Q: What does HSE06 on r2SCAN geometries give for an O atom (bonded to 1 Ga and 2 Zn; 3.24 Å from the defect) at an O vacancy (charge +2; the missing O was bonded to 1 In, 1 Ga and 1 Zn; nearest metals Zn at 2.0 Å, In at 2.3 Å, Ga at 2.9 Å, Zn at 3.2 Å and Ga at 3.3 Å) in InGaZnO4 (amorphous, low density, 4.75 g/cm³) (remark: such values missed their lab check; a learned potential made the glass)?
A: The quadrupole coupling C_Q of ¹⁷O is 4.57 MHz.